Calculated properties

An O atom (neighbours Ga at 1.84 Å (which has 4 O), Ga at 1.91 Å (4 O), Ga at 2.01 Å (3 O); 2.95 Å from the defect) at an O vacancy (charge 0; the missing O was bonded to 3 Ga; nearest metals Ga at 1.4 Å, Ga at 1.5 Å, Ga at 2.3 Å, Ga at 3.3 Å and Ga at 3.3 Å) in amorphous Ga2O3 was studied in r2SCAN with half a core hole (remark: such values missed their lab check; a learned potential made the glass), where its oxygen K-edge absorption threshold shift ΔE relative to the same atom in the absence of the defect equals 0.74 eV and its centre-of-gravity shift of the O K-edge absorption spectrum with respect to the same atom in the defect-free cell equals 0.24 eV.

Ir diffusion via vacancies in ZrB2 (zirconium diboride) (P6/mmm, No. 191) (Zr-site substitutional–vacancy pair, vacancy also on the Zr site) was studied in optB86b-vdW on r2SCAN geometries (remark: not checked against measurements; may not be converged with the cell's size), where its impurity–vacancy binding energy (positive if attractive) equals 0.74 eV.

A C atom (in C7H9Mn; bonded to 3 C and Mn) of the adsorbed product of the step O-H* + Mn(EtCp)2 → O-Mn(EtCp)* + EtCpH on (101) face of alpha-cristobalite SiO2 carrying 4.9 hydroxyls per square nanometre as single silanols (surface concentration Γ = 0.61 nm⁻²) was studied in r2SCAN ΔSCF on r2SCAN+rVV10 geometries (remark: not checked against measurements; the free molecule's spin state is unsure; the product may have lower forms), where its C 1s core-level shift with respect to C bound to 4 H atoms in gaseous CH4 equals -1.31 eV, its ΔBE_initial(C 1s) vs. C bonded to 4 H in CH4(g) equals 0.93 eV and its screening term in ΔEB(C 1s) relative to C bound to 4 H in CH4(g) equals -2.24 eV.

Si(CH3)2(CHCH2)* dissociating to Si(CH3)2* + CH2CH* on Al/Cu-terminated η2 CuAl(001) in the b < c < a axis convention was studied in optB88-vdW//rev-vdW-DF2 (remark: the same calculation in rev-vdW-DF2 missed its lab check), where its activation energy from the adsorbed reactant equals 1.68 eV.

Nickel atoms randomly occupying copper lattice sites in CuAl2 (copper dialuminide) (I4/mcm, No. 140) (6.2 defects per 100 lattice sites, i.e. 19% of the Cu sublattice) was studied in r2SCAN on PBEsol geometries, where its electronic density of states at the Fermi energy, N(EF) equals 0.36 states/(eV atom).

Within LC-ωPBE-D3(BJ)/SMD//B3LYP-D4, the Si-C bond-breaking step in wet etching of low-k OSG (modeled by the Si(CH3)(OH)2-CH3 cluster) by aqueous F⁻ (3 additional explicit H₂O, etchant at 1 mol L⁻¹, associative reaction path) (remark: this method missed its lab check; the change with temperature is unreliable) is found to have a log10(k_Eyring/s⁻¹) per bond at 80 °C with 1 mol/L etchant of -15.9.

Within ωB97M-V/SMD//B3LYP-D4, the third transition state along the aqueous fluorine anion (F⁻) etching pathway of SiO2, modeled as Si-O bond cleavage in the Si(OSiH3)F2-OSiH3 cluster (2 further explicit waters, etchant at 1 mol/L, associative path; at this point: 2 H transfers) is found to have a Wiberg bond index of the Si–O bond to the leaving group of 0.44, an IAO partial charge of the central Si of 1.92 e and an IAO charge on the leaving O of -0.94 e.

Within r²SCAN, an O vacancy complexed with added fluorine near the interface of a Si4O5N2 film with its Si(001) substrate (within non-crystalline Si4O5N2, 4.7 Å from interface no. 1) (remark: one site in one model; shallow levels aren't counted; its depth differs with its charge) is found to have a preferred charge state for a Fermi level at the Si valence-band edge of 1 e and a stable charge state at the Si CBM of 0.00 e.